[hybrid DFT (HSE06)] SrBaAsI (space group R3m, No. 160), biaxial ε∥ = +1.6%, (11-20) plane: out-of-plane strain ε⊥ for the (11-20) orientation = -0.932 %
[DFT (r2SCAN)] AlGa5N2P4 (space group P3m1, No. 156), biaxial ε∥ = +0.8%, (11-20) plane: out-of-plane strain ε⊥ for the (11-20) orientation = -0.585 %
[DFT (r2SCAN)] ordered In0.5Al0.5P (space group R3m, No. 160), biaxial ε∥ = +2%, (11-20) plane: out-of-plane strain ε⊥ for the (11-20) orientation = -1.198 %
[hybrid DFT (HSE06)] Mg3HgSe3Te (space group P3m1, No. 156), biaxial ε∥ = +2.4%, (11-20) plane: out-of-plane strain ε⊥ for the (11-20) orientation = -2.197 %